{"formula": "Cs2SiH6", "sg": "Fm-3m, no. 225", "xc": "BLYP", "volume [Å³ per atom]": 19.0}
{"formula": "KLiSn4Br10", "sg": "I422, no. 97", "xc": "DFT-PBEsol", "hole eff. mass (directional harmonic avg.) [m0]": 1.459}
{"formula": "Cs2SnCl5Br", "sg": "I4mm, no. 107", "xc": "PET-MAD-S 1.6 (machine-learned potential)", "lowest zone-center optical phonon frequency (negative if imaginary) [cm-1]": 46.06}
{"formula": "Pd2TeSeS2", "sg": "P1, no. 1", "case": "P1 ordering, 44% unlike pairs", "xc": "AM05", "remark": "doubtful: it includes the strain energy of another functional's geometry", "energy relative to the P21 ordering [meV atom⁻¹]": -5.096}
{"formula": "Ca2Pt2Pd2P3", "sg": "I-4m2", "xc": "AM05", "remark": "doubtful: it includes the strain energy of another functional's geometry", "ΔH_f [eV/atom]": -0.98}
{"formula": "VWNi8", "sg": "Pmmm", "xc": "DFT (r2SCAN)", "ΔH_f [eV/atom]": -0.01}
{"formula": "Ba2SbGeAs", "sg": "P21/m", "xc": "PET-OMat-S (machine-learned potential)", "volume [Å³ per atom]": 35.3}
{"formula": "VPd6In", "sg": "P4/mmm, no. 123", "case": "pressure: 5 GPa", "xc": "r2SCAN+D3(BJ)", "mean density of states in a window of roughly ±0.2 eV centred on E_F [states/eV per atom]": 0.585, "degree of spin polarisation around E_F [%]": 40.51, "highest spin magnetic moment among all atomic sites [Bohr magnetons]": 1.383}
{"formula": "Ti5Mo3", "sg": "P4/mmm, no. 123", "case": "-2.25% [001] uniaxial strain, lateral dimensions fixed", "xc": "LAK", "mean density of states in a window of roughly ±0.2 eV centred on E_F [states/eV per atom]": 1.451}
{"formula": "PNO2F6", "sg": "C2/m, no. 12", "case": "(001) biaxial strain, ε = -1%", "xc": "BLYP+D3(BJ)", "remark": "doubtful", "hole eff. mass (directional harmonic avg.) [m0]": 7.274}
{"formula": "TeS", "sg": "P1, no. 1", "case": "pressure: 2 GPa", "xc": "DFT-PBEsol", "volumetric change [%]": -6.558}
{"formula": "RbAuSe", "sg": "Cmcm, no. 63", "case": "(001) biaxial strain, ε = -2%", "xc": "hybrid DFT (HSE06)", "theoretical VBM–CBM gap [eV]": 2.73}
{"formula": "Ge5Se6", "sg": "R-3m, no. 166", "case": "in the Sn5Se6 lattice", "xc": "r2SCAN+rVV10", "mean density of states in a window of roughly ±0.4 eV centred on E_F [states/eV per atom]": 0.414}
{"formula": "Au2CdZn", "sg": "P4/mmm, no. 123", "case": "input structure: Cmmm, No. 65", "xc": "SCAN", "remark": "doubtful: it includes the strain energy of another functional's geometry", "ΔH_f [eV/atom]": -0.21}
{"formula": "AgAuGa2Se4", "sg": "Fmm2", "xc": "PET-MAD-S 1.6 (machine-learned potential)", "energy relative to the I-4 ordering [meV atom⁻¹]": 27.88}
{"formula": "Hf2SnSe6", "sg": "C2/m, no. 12", "case": "[010], [100] shear strain component = +5.4%", "xc": "rev-vdW-DF2", "ΔE vs. the undeformed cell [meV atom⁻¹]": 4.647, "shear stress [GPa]": 1.049}
{"formula": "Ba2SrCdTe4", "sg": "P2/m, no. 10", "xc": "DFT-PBEsol", "CBM effective mass [m0]": 0.14}
{"formula": "ScAsTe", "sg": "P4/nmm", "xc": "DFT-PBEsol", "mean density of states in a window of roughly ±0.2 eV centred on E_F [states/eV per atom]": 0.371, "G_Hill [GPa]": 42.54, "aggregate Young's modulus Y (VRH) [GPa]": 108.4, "elastic tensor component C11 [GPa]": 142.2, "elastic tensor component C12 [GPa]": 73.93, "elastic tensor component C13 [GPa]": 43.91}
{"formula": "Hg5BeSe5Te", "sg": "Pmm2, no. 25", "xc": "DFT (r2SCAN)", "ΔH_f [eV/atom]": -0.27}
{"formula": "Kr", "sg": "Fm-3m", "case": "at 4 GPa", "xc": "r2SCAN+rVV10", "CBM effective mass [m0]": 0.37, "measured": "Kr (solid, Fm-3m) at ambient pressure: electron mass 0.5 m_e (from Wannier series of methyl iodide impurity, impurity absorption spectra)"}
{"formula": "CaNiSi2", "sg": "P63/mmc, no. 194", "case": "+1% axial strain in the [0001] direction", "xc": "hybrid DFT (HSE06)", "theoretical VBM–CBM gap [eV]": 0.00}
{"formula": "Ga4Al3N3As4", "sg": "Imm2, no. 44", "case": "(010) biaxial strain, ε = +2%", "xc": "DFT (r2SCAN)", "ΔE vs. the undeformed cell [meV atom⁻¹]": 8.833, "half-trace of the in-plane stress tensor (compression negative) [GPa]": 4.083}
{"formula": "Rh4NiCu5", "sg": "P3m1", "xc": "DFT (r2SCAN)", "cell length a [angstrom]": 2.621, "cell length c [angstrom]": 21.09, "D_calc [g cm⁻³]": 10.43, "⟨d_NN⟩ [angstrom]": 2.561}
{"formula": "Co5NiCu", "sg": "I4mm, no. 107", "xc": "SevenNet-0 (machine-learned potential)", "remark": "without LO-TO splitting", "highest-frequency Γ mode without LO–TO splitting [cm-1]": 260}
{"formula": "AlB2-type CrB2", "sg": "P6/mmm", "case": "-1.5% biaxial strain in the (0001) plane", "xc": "PET-OMat-S (machine-learned potential)", "remark": "without LO-TO splitting", "highest-frequency Γ mode without LO–TO splitting [cm-1]": 959}
{"formula": "Sn6H18F2N2Pd", "sg": "C2/m", "xc": "rVV10", "ΔH_f [eV/atom]": -0.02}
{"formula": "Ti2Co4InAl", "sg": "P4/mmm", "xc": "SCAN", "remark": "doubtful", "magnetic moment [μB/atom]": 0.25}
{"formula": "Hf2MnNi3", "sg": "R-3m", "case": "spins up-up-down-down", "xc": "SCAN+rVV10", "theoretical VBM–CBM gap [eV]": 0.00}
{"formula": "fluorite-type TiH2", "case": "+2% [110] uniaxial strain, lateral dimensions fixed", "xc": "DFT-PBEsol", "remark": "doubtful: the cells may differ in a second way, such as a distortion that only some of them made, so their differences needn't come from the stated change; without LO-TO splitting", "highest-frequency Γ mode without LO–TO splitting [cm-1]": 1308}
{"formula": "kyanite (Al2SiO5)", "sg": "P-1", "xc": "GW (G₀W₀@HSE06)", "theoretical VBM–CBM gap [eV]": 9.20, "measured": "band gap 9.4 eV (kyanite, 300 K, normal-incidence specular reflectance)"}
{"formula": "LiH3O2", "sg": "C2/m, no. 12", "case": "(001) biaxial strain, ε = +0.75%", "xc": "PET-OMat-S+D3(BJ) (machine-learned potential)", "ΔE vs. the undeformed cell [meV atom⁻¹]": 0.132, "half-trace of the in-plane stress tensor (compression negative) [GPa]": 0.373}
{"formula": "MnFe8Co3Pd4", "sg": "P4mm, no. 99", "xc": "MACE-MPA-0 (machine-learned potential)", "G_Hill [GPa]": 60.49, "aggregate Young's modulus Y (VRH) [GPa]": 160.4, "elastic tensor component C11 [GPa]": 234.9, "elastic tensor component C12 [GPa]": 70.96, "elastic tensor component C13 [GPa]": 146.8, "elastic tensor component C33 [GPa]": 188.6}